Within r2SCAN+rVV10, Ti2NbS6 in C2/m is found to have a 11 component of the elastic stiffness tensor in Voigt notation of 47.7 GPa, a 12 component of the elastic stiffness tensor in Voigt notation of 20.8 GPa, a 13 component of the elastic stiffness tensor in Voigt notation of 49.3 GPa, a 22 component of the elastic stiffness tensor in Voigt notation of 160 GPa, a 23 component of the elastic stiffness tensor in Voigt notation of 22.5 GPa and a 33 component of the elastic stiffness tensor in Voigt notation of 74.2 GPa.